Q: What does DFT (r2SCAN) give for an O atom (bonded to 3 Ga; 3.59 Å from the defect) at an O vacancy holding one H (charge +1; as H on metal; the missing O was bonded to 3 Ga; nearest metals Ga at 1.7 Å, Ga at 2.1 Å, Ga at 2.3 Å, Ga at 3.3 Å and Ga at 3.3 Å) in amorphous form of Ga₂O₃ (remark: such values missed their lab check; a learned potential made the glass)?
A: The quadrupole coupling C_Q of ¹⁷O is 5.76 MHz and the field-gradient asymmetry η is 0.29.

Q: What does DFT (r2SCAN) give for an O atom (bonded to 1 In, 1 Ga and 2 Zn; 2.98 Å from the defect) at an O vacancy holding one H (charge +1; as H on metal; the missing O was bonded to 2 Ga and 2 Zn; nearest metals Ga at 1.8 Å, Ga at 1.9 Å, Zn at 2.5 Å, Zn at 2.7 Å and Zn at 3.3 Å) in a-InGaZnO (In:Ga:Zn = 1:1:4) (remark: such values missed their lab check; a learned potential made the glass; includes a lasting rearrangement of the glass)?
A: The quadrupole coupling C_Q of ¹⁷O is 3.33 MHz and the field-gradient asymmetry η is 0.86.